Formula; Space group; Case; Functional; Remark; Highest-frequency Γ mode without LO–TO splitting [cm⁻¹]
tetragonal Mo₂Co; I4/mcm, No. 140; -; PBEsol; without LO-TO splitting; 334
hexagonal AgCdCO₃H; P6̄m2, No. 187; -; PBEsol; without LO-TO splitting; 1717
trigonal Cu₂HfP₂; P3̄m1, No. 164; -1.5% biaxial strain in the (0001) plane, other dimensions held; PBEsol; without LO-TO splitting; 371
Cs2LiMnH6; P-3m1; -; LDA; without LO-TO splitting; 1628
rhombohedral Li₂HCl; R3̄m, No. 166; +3% biaxial strain in the (0001) plane, other dimensions held; PET-OMat-S (machine-learned potential); without LO-TO splitting; 752
PtS; P42/mmc; -0.75% biaxial strain in the (001) plane; PET-OMAD-S (machine-learned potential); without LO-TO splitting; 462
B2 AuY; Pm3̄m, No. 221; -; LDA; without LO-TO splitting; 110
rhombohedral Cr₃Mo₃Sn₂; R3̄, No. 148; -; SevenNet-l3i5 (machine-learned potential); without LO-TO splitting; 262
YbAs; Fm-3m; -; MACE-MPA-0 (machine-learned potential); without LO-TO splitting; 151
tungsten disulphide (WS₂); -; sheet, +1% biaxial strain in its plane; PBEsol; without LO-TO splitting; 433
triclinic PN₂Br₅; P1, No. 1; -; PET-MAD-S 1.6+D3(BJ) (machine-learned potential); "doubtful: the cell isn't fully relaxed; without LO-TO splitting"; 2418
Y4CuZnGa2; R-3m; -; PET-OMat-S (machine-learned potential); without LO-TO splitting; 167
rhombohedral CB₄Cl₆O; R3m, No. 160; at 1.5 GPa; rVV10; without LO-TO splitting; 2118
monoclinic Ba₂Sb₂O₇; C2/m, No. 12; -; MACE-MPA-0 (machine-learned potential); without LO-TO splitting; 739
cubic Fr₂KGaCl₆; Fm3̄m, No. 225; -; PET-MAD-S 1.6 (machine-learned potential); without LO-TO splitting; 292
FePt6Ag; P4/mmm; -; SevenNet-l3i5 (machine-learned potential); without LO-TO splitting; 202
monoclinic TiTa₂W₈; C2/m, No. 12; -; EAM (force field); without LO-TO splitting; 282
Pd2Ni13; P-1; -; PET-OMat-S (machine-learned potential); without LO-TO splitting; 271
orthorhombic Ga₄AlInN₆; Cmmm, No. 65; -0.8% uniaxial strain along [001]; HSE06; without LO-TO splitting; 732
Ag8Pb; I4/mmm; -; PBEsol; without LO-TO splitting; 149
Ti3Ag2Al; P4/mmm; -; PBEsol; without LO-TO splitting; 326
tetragonal TaPtNi₂; P4/mmm, No. 123; -; PBEsol; without LO-TO splitting; 234
tetragonal TiNb₂Mn₃; P4/mmm, No. 123; -; PET-OMat-S (machine-learned potential); without LO-TO splitting; 315
rhombohedral Ta₂In₂C; R3̄m, No. 166; -; PBEsol; without LO-TO splitting; 674
monoclinic MgZn₃W₄Se₁₆; C2, No. 5; -; PET-MAD-S 1.6 (machine-learned potential); without LO-TO splitting; 304
orthorhombic CaSn₂Te₃; Immm, No. 71; -; MACE-MPA-0 (machine-learned potential); without LO-TO splitting; 145
cubic HfPdCdAl; F4̄3m, No. 216; -; MACE-MPA-0 (machine-learned potential); without LO-TO splitting; 220
tetragonal Zr₆VCrMn₈; I4/mmm, No. 139; -; PET-OMat-S (machine-learned potential); without LO-TO splitting; 255
triclinic C₁₂H₁₈Cd₂Cl₄N₆Te₂; P1̄, No. 2; -; PET-OMAD-S+D3(BJ) (machine-learned potential); without LO-TO splitting; 3278
Ca2Ir4CdSi3; P-4m2; -; SevenNet-l3i5 (machine-learned potential); without LO-TO splitting; 431
LiScSeTe; R3m; -; PET-OMat-S+D3(BJ) (machine-learned potential); without LO-TO splitting; 375
PdIn2; Fm-3m; -; PBEsol; without LO-TO splitting; 154